First-principles data

Task: estimate the GGA-PBEsol result for Rh3Cd [P63/mmc] (remark: without LO-TO splitting).
Answer: highest zone-center phonon 232 cm⁻¹

Task: estimate the PET-OMat-S (machine-learned potential) result for Mg2Si3 [Pnnm, orthorhombic] (remark: without LO-TO splitting).
Answer: highest zone-center phonon 390 cm⁻¹

Task: estimate the rVV10 result for N2S3O [Cc, monoclinic] (at 8 GPa) (remark: without LO-TO splitting).
Answer: highest zone-center phonon 999 cm⁻¹

Q: What does HISS give for Ru2V [Immm, orthorhombic] (on the lattice of VNi2) (remark: without LO-TO splitting)?
A: The highest zone-center phonon is 358 cm⁻¹.

Task: estimate the r²SCAN+D3(BJ) result for IrLaH6 [R-3m, rhombohedral] (remark: without LO-TO splitting).
Answer: highest zone-center phonon 2165 cm⁻¹

Q: What does EAM (force field) give for PtCu2Al [P4/mmm] (remark: doubtful: it relaxed to a cell whose proportions differ from the given one's by over 8%; without LO-TO splitting)?
A: The highest zone-center phonon is 302 cm⁻¹.

Task: estimate the GGA-PBEsol result for Pb2Hf [Cmcm, orthorhombic] (remark: without LO-TO splitting).
Answer: highest zone-center phonon 128 cm⁻¹

Task: estimate the GGA-PBEsol result for Al2Ga5As4Sb3 [R3m, rhombohedral] (-1% biaxial strain in the (10-10) plane) (remark: without LO-TO splitting).
Answer: highest zone-center phonon 367 cm⁻¹

Q: What does r²SCAN give for Sn2Pt2Ba [I4/mmm, tetragonal] (remark: without LO-TO splitting)?
A: The highest zone-center phonon is 173 cm⁻¹.

Q: What does HSE give for GaCoPdTi [F-43m, cubic] (remark: without LO-TO splitting)?
A: The highest zone-center phonon is 252 cm⁻¹.

Q: What does MACE-MPA-0 (machine-learned potential) give for PtGe2 [Fm-3m, cubic] (on the lattice of PtSn2) (remark: without LO-TO splitting)?
A: The highest zone-center phonon is 92 cm⁻¹.

Q: What does HSE give for Al5Ga2As2Sb5 [R3m, rhombohedral] (-1.2% uniaxial strain along [0001]) (remark: without LO-TO splitting)?
A: The highest zone-center phonon is 370 cm⁻¹.